Simulation summary

1. V3O5F (space group P21): hybrid DFT (HSE06) computed E_gap 1.08 eV